Simulation summary

- ZrTiTe3 (Cmc21): r2SCAN+rVV10 average Bader volume of Zr 15.5 Å³, average Bader volume of Ti 12.5 Å³, average Bader volume of Te 37.7 Å³
- V6NiAu (Pm-3): r2SCAN meta-GGA Ni quadrupolar coupling magnitude 0.536 MHz, highest pure quadrupole resonance frequency of nickel 0.268 MHz
- CaIr2Ga2 (I4/mmm): r2SCAN meta-GGA reflectivity at 450 nm 57 %, reflectivity at 550 nm 60 %, reflectivity at 633 nm 60 %, reflectivity at 650 nm 59 %
- FrCu2Cl6 (C2/m): r2SCAN+rVV10 magnetic moment 0.00 μ_B/atom
- Sc2Co3Pt (P63/mmc): r2SCAN meta-GGA imaginary part of the dielectric constant due to interband transitions at 3 eV 15, imaginary part of the dielectric constant due to interband transitions at 5 eV 7.9
- In2SbSe (P4/mmm): r2SCAN+rVV10 shear modulus 32.7 GPa, elastic modulus (E) 83.5 GPa, ν 0.27, D_calc 6.85 g/cm³, K 61.7 GPa, universal anisotropy 0.52
- Rb2MgSnCl6 (Fm-3m): r2SCAN+rVV10 highest pure quadrupole resonance frequency of chlorine 7.91 MHz
- Y2PSe (Pmmn): r2SCAN meta-GGA Bader partial charge averaged over Y sites 1.78 e, Bader partial charge averaged over P sites -2.05 e, Bader partial charge averaged over Se sites -1.52 e
- AgFeO3 (R-3): r2SCAN+U plasma frequency ω_p 1.14 eV, root-mean-square Fermi velocity 2.11 ×10⁵ m/s, ρ·λ 88.0 ×10⁻¹⁶ Ω m², lowest plasma frequency ω_p 0.90 eV, maximum plasma frequency 1.24 eV, ρλ product along the best axis 75.3 ×10⁻¹⁶ Ω m²
- RuRh3Pt12 (P4/mmm): r2SCAN meta-GGA electronic density of states at the Fermi level N(E_F) 1.57 per eV per atom
- ScCo2Al (Fm-3m): r2SCAN meta-GGA enthalpy of formation -0.42 eV/atom
- Sc2Ta4C3P3 (C2/c): r2SCAN meta-GGA Bader partial charge averaged over Sc sites 1.63 e, Bader partial charge averaged over Ta sites 1.74 e, Bader partial charge averaged over C sites -2.00 e, Bader partial charge averaged over P sites -1.42 e